Compound; Space group; System; Functional; Near-Fermi-level density of states (DOS, window half-width ≈ 0.2 eV) [states/eV per atom]
La2CuIrAs2O2; #115; ε_biax = -4.5% in the (001) plane, all other strains zero; HSE06; 0.305